r2SCAN+rVV10 run on bare amorphous InGaZnO4, surface Zn atom (bonded to 3 O, and to N of the adsorbate; 1.7 Å below the adsorbate-free surface's top heavy atom) beside intact adsorbed N2O, coverage 0.86 per nm² (remark: one small patch, and a learned potential made the glass) finished: length of the shortest zinc–oxygen bond = 1.88 Å, maximum Zn–O bond length = 1.98 Å, bond length between surface Zn and adsorbate N = 2.17 Å
r2SCAN+rVV10 run on hydroxyl-terminated wurtzite ZnO(0001) with bridging OH at a surface density of 5.6 nm⁻², surface Zn atom (bonded to 3 O, and to O of the adsorbate; 1.3 Å below the adsorbate-free surface's top heavy atom) beside intact adsorbed EtOH, adsorbed at an areal density of 0.92/nm² (remark: the slab has an unscreened polarization field; at best metastable, as a reacted form is lower; a bond of the surface opens) finished: length of the shortest zinc–oxygen bond = 1.95 Å, maximum Zn–O bond length = 1.99 Å, bond length between surface Zn and adsorbate O = 2.05 Å